Relaxed structures from a DFT study of CH3O adsorbed on Ru(0001) precovered with 5.9 O per nm²

They can include metastable forms and reference structures, such as a clean host or a free molecule. Learned potentials proposed many of the starting structures, and made any amorphous part.

A slab (CH3O7Ru64), relaxed in rev-vdW-DF2 with the first 32 atoms held:
75
Lattice="10.8425 0 0 -5.4212 9.3898 0 0 0 22.5" pbc="T T F"
Ru 0 1.565 6
Ru 2.711 1.565 6
Ru 5.421 1.565 6
Ru 8.132 1.565 6
Ru -1.355 3.912 6
Ru 1.355 3.912 6
Ru 4.066 3.912 6
Ru 6.777 3.912 6
Ru -2.711 6.26 6
Ru 0 6.26 6
Ru 2.711 6.26 6
Ru 5.421 6.26 6
Ru -4.066 8.607 6
Ru -1.355 8.607 6
Ru 1.355 8.607 6
Ru 4.066 8.607 6
Ru 1.355 0.783 8.138
Ru 4.066 0.783 8.138
Ru 6.777 0.783 8.138
Ru 9.487 0.783 8.138
Ru 0 3.13 8.138
Ru 2.711 3.13 8.138
Ru 5.421 3.13 8.138
Ru 8.132 3.13 8.138
Ru -1.355 5.477 8.138
Ru 1.355 5.477 8.138
Ru 4.066 5.477 8.138
Ru 6.777 5.477 8.138
Ru -2.711 7.825 8.138
Ru 0 7.825 8.138
Ru 2.711 7.825 8.138
Ru 5.421 7.825 8.138
Ru -0.001 6.255 10.246
Ru 5.425 1.542 10.255
Ru 0.006 1.552 10.274
Ru 2.724 1.558 10.275
Ru 8.126 1.565 10.275
Ru -1.37 3.936 10.283
Ru 1.372 3.928 10.276
Ru 4.048 3.928 10.287
Ru 6.795 3.931 10.3
Ru -2.707 6.241 10.255
Ru 2.717 6.236 10.285
Ru 5.429 6.244 10.27
Ru -4.079 8.615 10.272
Ru -1.342 8.631 10.3
Ru 1.343 8.634 10.285
Ru 4.075 8.617 10.264
Ru -0.008 3.181 12.294
Ru 2.682 7.833 12.296
Ru 1.292 0.741 12.385
Ru 4.082 0.731 12.448
Ru 6.746 0.744 12.447
Ru 9.556 0.758 12.391
Ru 2.68 3.224 12.387
Ru 5.425 3.171 12.365
Ru 8.16 3.187 12.375
Ru -1.394 5.439 12.45
Ru 1.449 5.442 12.388
Ru 3.985 5.429 12.389
Ru 6.813 5.425 12.444
Ru -2.691 7.845 12.355
Ru 0.029 7.878 12.366
Ru 5.392 7.898 12.381
O 2.64 1.623 13.569
O 8.194 1.608 13.578
O 5.414 1.661 13.648
O 5.336 6.249 13.563
O 0.099 6.28 13.568
O -2.707 6.374 13.674
O 5.424 9.371 13.928
C -5.391 9.353 15.361
H 0.061 0.999 15.727
H -4.495 8.806 15.688
H 4.545 8.848 15.725

A slab (CH3O7Ru64), relaxed in rev-vdW-DF2 with the first 32 atoms held:
75
Lattice="10.8425 0 0 -5.4212 9.3898 0 0 0 22.5" pbc="T T F"
Ru 0 1.565 6
Ru 2.711 1.565 6
Ru 5.421 1.565 6
Ru 8.132 1.565 6
Ru -1.355 3.912 6
Ru 1.355 3.912 6
Ru 4.066 3.912 6
Ru 6.777 3.912 6
Ru -2.711 6.26 6
Ru 0 6.26 6
Ru 2.711 6.26 6
Ru 5.421 6.26 6
Ru -4.066 8.607 6
Ru -1.355 8.607 6
Ru 1.355 8.607 6
Ru 4.066 8.607 6
Ru 1.355 0.783 8.138
Ru 4.066 0.783 8.138
Ru 6.777 0.783 8.138
Ru 9.487 0.783 8.138
Ru 0 3.13 8.138
Ru 2.711 3.13 8.138
Ru 5.421 3.13 8.138
Ru 8.132 3.13 8.138
Ru -1.355 5.477 8.138
Ru 1.355 5.477 8.138
Ru 4.066 5.477 8.138
Ru 6.777 5.477 8.138
Ru -2.711 7.825 8.138
Ru 0 7.825 8.138
Ru 2.711 7.825 8.138
Ru 5.421 7.825 8.138
Ru -0.001 1.597 10.249
Ru 1.36 3.904 10.247
Ru -1.349 8.597 10.248
Ru 1.348 8.606 10.243
Ru 2.72 1.582 10.297
Ru 5.417 1.556 10.298
Ru 8.128 1.581 10.305
Ru -1.355 3.896 10.255
Ru 4.057 3.903 10.3
Ru 6.799 3.912 10.263
Ru -2.735 6.261 10.302
Ru 0.005 6.277 10.308
Ru 2.711 6.264 10.274
Ru 5.429 6.253 10.254
Ru -4.057 8.586 10.268
Ru 4.069 8.589 10.268
Ru 1.297 0.773 12.301
Ru 9.544 0.777 12.314
Ru 2.679 7.822 12.348
Ru 6.809 0.818 12.38
Ru 4.032 0.873 12.406
Ru -0.02 3.132 12.413
Ru 2.8 3.102 12.403
Ru 5.359 3.064 12.391
Ru 8.147 3.09 12.433
Ru -1.37 5.518 12.373
Ru 1.395 5.512 12.36
Ru 4.032 5.521 12.363
Ru 6.769 5.532 12.434
Ru -2.698 7.808 12.367
Ru 5.426 7.905 12.408
Ru 0.001 7.775 12.453
O 1.452 3.934 13.582
O 6.699 3.853 13.599
O -1.351 3.999 13.65
O 5.339 6.316 13.628
O -1.426 8.668 13.615
O 1.422 8.656 13.634
O -0.006 0.06 13.888
C 5.395 9.331 15.32
H -4.539 8.802 15.645
H 4.5 8.764 15.618
H -0.055 0.952 15.749

A slab (CH3O7Ru64), relaxed in rev-vdW-DF2 with the first 32 atoms held:
75
Lattice="10.8425 0 0 -5.4212 9.3898 0 0 0 22.5" pbc="T T F"
Ru 0 1.565 6
Ru 2.711 1.565 6
Ru 5.421 1.565 6
Ru 8.132 1.565 6
Ru -1.355 3.912 6
Ru 1.355 3.912 6
Ru 4.066 3.912 6
Ru 6.777 3.912 6
Ru -2.711 6.26 6
Ru 0 6.26 6
Ru 2.711 6.26 6
Ru 5.421 6.26 6
Ru -4.066 8.607 6
Ru -1.355 8.607 6
Ru 1.355 8.607 6
Ru 4.066 8.607 6
Ru 1.355 0.783 8.138
Ru 4.066 0.783 8.138
Ru 6.777 0.783 8.138
Ru 9.487 0.783 8.138
Ru 0 3.13 8.138
Ru 2.711 3.13 8.138
Ru 5.421 3.13 8.138
Ru 8.132 3.13 8.138
Ru -1.355 5.477 8.138
Ru 1.355 5.477 8.138
Ru 4.066 5.477 8.138
Ru 6.777 5.477 8.138
Ru -2.711 7.825 8.138
Ru 0 7.825 8.138
Ru 2.711 7.825 8.138
Ru 5.421 7.825 8.138
Ru 2.718 1.56 10.249
Ru 8.135 1.558 10.249
Ru 0.002 1.541 10.287
Ru 5.425 1.54 10.263
Ru -1.371 3.933 10.283
Ru 1.368 3.93 10.283
Ru 4.048 3.936 10.293
Ru 6.79 3.935 10.293
Ru -2.709 6.24 10.259
Ru 2.715 6.239 10.259
Ru 5.426 6.241 10.262
Ru 0.004 6.254 10.264
Ru -4.071 8.624 10.283
Ru -1.359 8.629 10.291
Ru 1.357 8.63 10.291
Ru 4.07 8.625 10.283
Ru -0.003 3.165 12.302
Ru 5.419 3.153 12.325
Ru 1.266 0.74 12.391
Ru 4.116 0.738 12.433
Ru 6.731 0.746 12.434
Ru 9.582 0.737 12.393
Ru 2.689 3.182 12.361
Ru 8.15 3.183 12.361
Ru -1.368 5.435 12.443
Ru 1.374 5.434 12.44
Ru 4.054 5.431 12.449
Ru 6.795 5.43 12.447
Ru -2.71 7.865 12.36
Ru -0.001 7.885 12.364
Ru 2.708 7.863 12.36
Ru 5.421 7.917 12.383
O 2.639 1.575 13.552
O 8.212 1.575 13.553
O -2.712 6.338 13.63
O 0.006 6.317 13.603
O 2.72 6.337 13.63
O 5.427 6.328 13.598
O 5.426 1.669 13.858
C 5.441 1.654 15.296
H 5.425 0.609 15.638
H 6.359 2.153 15.637
H 4.552 2.189 15.657

A slab (CH3O7Ru64), relaxed in rev-vdW-DF2 with the first 32 atoms held:
75
Lattice="10.8425 0 0 -5.4212 9.3898 0 0 0 22.5" pbc="T T F"
Ru 0 1.565 6
Ru 2.711 1.565 6
Ru 5.421 1.565 6
Ru 8.132 1.565 6
Ru -1.355 3.912 6
Ru 1.355 3.912 6
Ru 4.066 3.912 6
Ru 6.777 3.912 6
Ru -2.711 6.26 6
Ru 0 6.26 6
Ru 2.711 6.26 6
Ru 5.421 6.26 6
Ru -4.066 8.607 6
Ru -1.355 8.607 6
Ru 1.355 8.607 6
Ru 4.066 8.607 6
Ru 1.355 0.783 8.138
Ru 4.066 0.783 8.138
Ru 6.777 0.783 8.138
Ru 9.487 0.783 8.138
Ru 0 3.13 8.138
Ru 2.711 3.13 8.138
Ru 5.421 3.13 8.138
Ru 8.132 3.13 8.138
Ru -1.355 5.477 8.138
Ru 1.355 5.477 8.138
Ru 4.066 5.477 8.138
Ru 6.777 5.477 8.138
Ru -2.711 7.825 8.138
Ru 0 7.825 8.138
Ru 2.711 7.825 8.138
Ru 5.421 7.825 8.138
Ru 2.712 6.248 10.249
Ru -2.699 6.25 10.247
Ru 5.424 1.537 10.26
Ru 0.004 1.553 10.28
Ru 2.727 1.561 10.273
Ru 8.124 1.563 10.275
Ru -1.369 3.935 10.288
Ru 1.365 3.934 10.288
Ru 4.054 3.929 10.293
Ru 6.787 3.923 10.293
Ru 0.003 6.247 10.255
Ru 5.421 6.235 10.295
Ru -4.053 8.62 10.252
Ru -1.362 8.63 10.304
Ru 1.359 8.631 10.304
Ru 4.051 8.621 10.253
Ru -0.003 3.182 12.305
Ru -2.721 7.837 12.35
Ru 5.422 7.881 12.292
Ru 1.296 0.743 12.389
Ru 6.77 0.733 12.449
Ru 9.551 0.74 12.391
Ru 2.673 3.171 12.368
Ru 5.42 3.211 12.392
Ru 8.164 3.175 12.371
Ru -1.352 5.429 12.445
Ru 1.355 5.431 12.441
Ru 4.148 5.427 12.405
Ru 6.703 5.43 12.4
Ru 2.72 7.838 12.351
Ru -0.002 7.875 12.375
Ru 4.078 0.73 12.451
O 2.648 1.608 13.588
O 8.202 1.609 13.588
O 5.425 1.66 13.631
O -2.802 6.281 13.596
O 0.005 6.344 13.634
O 2.808 6.277 13.592
O 5.426 9.314 13.904
C 0.013 0.02 15.335
H 0.002 1.081 15.624
H -4.498 8.924 15.713
H 4.539 8.903 15.724

A slab (CH3O7Ru64), relaxed in rev-vdW-DF2 with the first 32 atoms held:
75
Lattice="10.8425 0 0 -5.4212 9.3898 0 0 0 22.5" pbc="T T F"
Ru 0 1.565 6
Ru 2.711 1.565 6
Ru 5.421 1.565 6
Ru 8.132 1.565 6
Ru -1.355 3.912 6
Ru 1.355 3.912 6
Ru 4.066 3.912 6
Ru 6.777 3.912 6
Ru -2.711 6.26 6
Ru 0 6.26 6
Ru 2.711 6.26 6
Ru 5.421 6.26 6
Ru -4.066 8.607 6
Ru -1.355 8.607 6
Ru 1.355 8.607 6
Ru 4.066 8.607 6
Ru 1.355 0.783 8.138
Ru 4.066 0.783 8.138
Ru 6.777 0.783 8.138
Ru 9.487 0.783 8.138
Ru 0 3.13 8.138
Ru 2.711 3.13 8.138
Ru 5.421 3.13 8.138
Ru 8.132 3.13 8.138
Ru -1.355 5.477 8.138
Ru 1.355 5.477 8.138
Ru 4.066 5.477 8.138
Ru 6.777 5.477 8.138
Ru -2.711 7.825 8.138
Ru 0 7.825 8.138
Ru 2.711 7.825 8.138
Ru 5.421 7.825 8.138
Ru 4.087 3.932 10.248
Ru 2.705 1.546 10.29
Ru 8.137 1.547 10.252
Ru -0.002 1.56 10.252
Ru 5.437 1.556 10.257
Ru -1.343 3.933 10.305
Ru 1.338 3.93 10.291
Ru 6.76 3.914 10.294
Ru -2.708 6.243 10.251
Ru -0.001 6.244 10.254
Ru 5.42 6.247 10.289
Ru 2.716 6.256 10.259
Ru -4.053 8.625 10.281
Ru -1.374 8.614 10.284
Ru 1.368 8.627 10.297
Ru 4.055 8.633 10.278
Ru 2.716 3.163 12.307
Ru 5.404 7.849 12.297
Ru 1.443 0.748 12.391
Ru 3.984 0.715 12.378
Ru 6.82 0.722 12.434
Ru 9.455 0.747 12.445
Ru 0.032 3.181 12.377
Ru 5.387 3.198 12.412
Ru 8.133 3.174 12.369
Ru -1.35 5.427 12.45
Ru 6.729 5.448 12.373
Ru 1.299 5.457 12.428
Ru 4.14 5.462 12.42
Ru -2.751 7.913 12.389
Ru -0.003 7.87 12.365
Ru 2.732 7.895 12.363
O 5.358 1.512 13.553
O 0.097 1.584 13.574
O -2.808 6.305 13.583
O 2.753 6.335 13.565
O 8.136 1.681 13.661
O -0.022 6.365 13.651
O 3.997 3.885 13.877
C 4.033 3.884 15.314
H 4.952 4.389 15.645
H 4.026 2.841 15.659
H 3.147 4.421 15.68
